Calculated properties

r2SCAN gives Y$_{3}$Mo$_{2}$N$_{6}$ in I4/mmm a volume-normalized absorption cross section of a small nanosphere in water (400–700 nm) of 11 μm²/μm³ and a volume-normalized absorption cross section of a small nanosphere in water (700–1350 nm) of 17 μm²/μm³.
r2SCAN predicts that Ta$_{6}$SnSb in Pm-3 has a volume-normalized absorption cross section of a small nanosphere in water (400–700 nm) of 11 μm²/μm³ and a volume-normalized absorption cross section of a small nanosphere in water (700–1350 nm) of 4.2 μm²/μm³.
r2SCAN gives Sc2AgAl8 in P4/mmm a volume-normalized absorption cross section of a small nanosphere in water (400–700 nm) of 9.5 μm²/μm³ and a volume-normalized absorption cross section of a small nanosphere in water (700–1350 nm) of 5.2 μm²/μm³.
r2SCAN gives Ta3Al2 in P4132 a volume-normalized absorption cross section of a small nanosphere in water (400–700 nm) of 11 μm²/μm³ and a volume-normalized absorption cross section of a small nanosphere in water (700–1350 nm) of 3.6 μm²/μm³.
r2SCAN predicts that Y$_{2}$Au$_{15}$In$_{2}$ in R-3m has a volume-normalized absorption cross section of a small nanosphere in water (400–700 nm) of 23 μm²/μm³ and a volume-normalized absorption cross section of a small nanosphere in water (700–1350 nm) of 3.3 μm²/μm³.
r2SCAN predicts that YSc$_{3}$Ni$_{2}$ in Pmc2$_{1}$ has a volume-normalized absorption cross section of a small nanosphere in water (400–700 nm) of 17 μm²/μm³ and a volume-normalized absorption cross section of a small nanosphere in water (700–1350 nm) of 6.2 μm²/μm³.
r²SCAN+rVV10 gives Ba$_{2}$Ni in P6$_{3}$mc a volume-normalized absorption cross section of a small nanosphere in water (400–700 nm) of 26 μm²/μm³ and a volume-normalized absorption cross section of a small nanosphere in water (700–1350 nm) of 8.7 μm²/μm³.
r2SCAN predicts that HfAuZn in P6$_{3}$/mmc has a volume-normalized absorption cross section of a small nanosphere in water (400–700 nm) of 15 μm²/μm³ and a volume-normalized absorption cross section of a small nanosphere in water (700–1350 nm) of 7.4 μm²/μm³.
r2SCAN predicts that Ba$_{2}$AgGe$_{2}$Si in Fmmm has a volume-normalized absorption cross section of a small nanosphere in water (400–700 nm) of 13 μm²/μm³ and a volume-normalized absorption cross section of a small nanosphere in water (700–1350 nm) of 5.3 μm²/μm³.
r2SCAN gives Mg$_{2}$CuZn in Cmcm a volume-normalized absorption cross section of a small nanosphere in water (400–700 nm) of 8.7 μm²/μm³ and a volume-normalized absorption cross section of a small nanosphere in water (700–1350 nm) of 2.1 μm²/μm³.
r2SCAN predicts that BaIr$_{2}$ in P6/mmm has a volume-normalized absorption cross section of a small nanosphere in water (400–700 nm) of 11 μm²/μm³ and a volume-normalized absorption cross section of a small nanosphere in water (700–1350 nm) of 5.9 μm²/μm³.
r2SCAN gives CaNi$_{4}$B in P6/mmm a volume-normalized absorption cross section of a small nanosphere in water (400–700 nm) of 18 μm²/μm³ and a volume-normalized absorption cross section of a small nanosphere in water (700–1350 nm) of 5.0 μm²/μm³.
r²SCAN+rVV10 gives La$_{4}$AsSe$_{3}$ in I4/mmm a volume-normalized absorption cross section of a small nanosphere in water (400–700 nm) of 15 μm²/μm³ and a volume-normalized absorption cross section of a small nanosphere in water (700–1350 nm) of 29 μm²/μm³.
r2SCAN predicts that Sc$_{3}$PdPtIn$_{3}$ in P-6 has a volume-normalized absorption cross section of a small nanosphere in water (400–700 nm) of 18 μm²/μm³ and a volume-normalized absorption cross section of a small nanosphere in water (700–1350 nm) of 4.1 μm²/μm³.
r2SCAN predicts that Ti$_{6}$NiTe$_{2}$ in P-62m has a volume-normalized absorption cross section of a small nanosphere in water (400–700 nm) of 13 μm²/μm³ and a volume-normalized absorption cross section of a small nanosphere in water (700–1350 nm) of 4.5 μm²/μm³.
r2SCAN gives Ba$_{8}$RhPd$_{2}$Pt in Cmmm a volume-normalized absorption cross section of a small nanosphere in water (400–700 nm) of 29 μm²/μm³ and a volume-normalized absorption cross section of a small nanosphere in water (700–1350 nm) of 7.6 μm²/μm³.